First-principles data

compound; case; functional; remark; result
gas-phase dissociative ionization e⁻ + Hf(NHMe)(OMe)3 → Hf(NHMe)(OMe)2 + OCH3⁺ (rearranged) + 2 e⁻; -; ωB97M-V//ωB97X-D3(BJ); not checked against measurements; thermodynamic threshold energy at 0 K 12.28 eV
gaseous Ir(NH2); name: amidoiridium; binary-encounter-Bethe (BEB) theory on Hartree-Fock orbitals with an ωB97M-V threshold; "not checked against measurements; its ionization threshold is unsure; Hartree-Fock's electronic state may differ from DFT's"; "total electron ionization cross section at 70 eV 9.20 Å²; total electron ionization cross section at 100 eV 8.91 Å²; total electron ionization cross section at 200 eV 7.12 Å²; total electron ionization cross section at 500 eV 4.23 Å²; total electron ionization cross section at 1000 eV 2.58 Å²"